formula & case & functional & remark & ε(0/-1) − E$_{VBM}$, 4H-SiC [eV] \\
\hline
a C dangling bond (backed by three Si) near the interface of SiO2 on the polar faces of 4H-SiC (model 3) & 0.9 Å into the 4H-SiC from interface 2, the C face, (000-1), of 4H-SiC against SiO2 & r²SCAN & one site in one model; the same calculation in HSE06 failed its lab check & 1.40 \\